{"compound": "interstitial F at the coincidence interface of B20 CoSi(001) with two sheets of graphene", "system": "1 solute atom/0.77 nm², supercell matching 4:15 surface cells, rotation θ = 15°, ε(graphene) = 0.8%, -3%", "method": "RPBE+D4", "remark": "not checked against measurements; an idealized interface, with no sites tried inside the graphene; the interface was relaxed in a higher electronic state", "segregation energy at the most stable site, relative to an interstitial site in bulk CoSi (negative = favourable) [eV]": -6.27}